* restructured fluorinated (-111)-oriented monoclinic HfO2 surface with F, after exchanging 0.8 × 10¹⁴ O atoms/cm² for 2 F apiece, 1.31 nm² supercell: HSE06//r²SCAN+rVV10 (remark: a rebuilt layer, which a real surface needn't reach) valence-band maximum (VBM) of the upper half-slab on the absolute vacuum scale -11.26 eV, E_LUMO − E_vac for the upper half of the slab -4.13 eV
* hydroxylated rutile SnO2(110), with 4.7 terminal OH and 4.7 bridging OH per nm², after replacing 2.3 OH per nm² by F, 1.29 nm² supercell: r²SCAN+rVV10 (remark: sensitive to the slab's thickness) valence-band maximum (VBM) of the upper half-slab on the absolute vacuum scale -7.98 eV, E_LUMO − E_vac for the upper half of the slab -5.75 eV
* initially bare InP(110), after adsorbing 2.0 HCl per nm², 1.47 nm² cell: HSE06//r²SCAN+rVV10 (remark: r2SCAN+rVV10 missed its lab check on level shifts) valence-band maximum (VBM) of the upper half-slab on the absolute vacuum scale -6.40 eV, E_LUMO − E_vac for the upper half of the slab -4.52 eV
* initially clean anatase TiO2(101) after substitution of 1.7 O atoms per nm², each by 2 Br, 1.16 nm² supercell: HSE06//r²SCAN+rVV10 valence-band maximum (VBM) of the upper half-slab on the absolute vacuum scale -7.96 eV, E_LUMO − E_vac for the upper half of the slab -5.36 eV
* initially bare Si0.5Ge0.5(100), with buckled dimers (p(2×2)), after adsorbing 3.3 HF per nm², 1.23 nm² supercell: HSE06//r²SCAN+rVV10 (remark: one random arrangement of the alloy; r2SCAN+rVV10 missed its lab check on level shifts) valence-band maximum (VBM) of the upper half-slab on the absolute vacuum scale -5.97 eV, E_LUMO − E_vac for the upper half of the slab -4.25 eV
* F adsorbed on clean GaN(10-10), coverage 2.0 nm⁻², 0.99 nm² supercell: r²SCAN+rVV10 valence-band maximum (VBM) of the upper half-slab on the absolute vacuum scale -7.09 eV, E_LUMO − E_vac for the upper half of the slab -6.11 eV
* rearranged F-containing amorphous Al2O3 after replacement of 1.8 O/nm² with 2 F each, 1.11 nm² supercell: r²SCAN+rVV10 (remark: a rebuilt layer, which a real surface needn't reach; one patch of a glass that a learned potential made) valence-band maximum (VBM) of the upper half-slab on the absolute vacuum scale -9.06 eV, E_LUMO − E_vac for the upper half of the slab -3.46 eV
* β-Si3N4(0001) with 6.0 OH and 6.0 NH per nm², after replacing 4.0 OH per nm² by Cl, 1.50 nm² cell: HSE06//r²SCAN+rVV10 (remark: the starting surface has a lower form) valence-band maximum (VBM) of the upper half-slab on the absolute vacuum scale -7.11 eV, E_LUMO − E_vac for the upper half of the slab -1.05 eV
* AlN(10-10), with one NH2 on each top Al and one H on each top N, after replacing 1.1 NH2 per nm² by Cl, 0.93 nm² supercell: HSE06//r²SCAN+rVV10 valence-band maximum (VBM) of the upper half-slab on the absolute vacuum scale -6.25 eV, E_LUMO − E_vac for the upper half of the slab -1.11 eV
* initially bare bixbyite In2O3(111), after adsorbing 6.8 HBr per nm², 1.78 nm² cell: HSE06//r²SCAN+rVV10 (remark: a rebuilt layer, which a real surface needn't reach) valence-band maximum (VBM) of the upper half-slab on the absolute vacuum scale -8.06 eV, E_LUMO − E_vac for the upper half of the slab -4.89 eV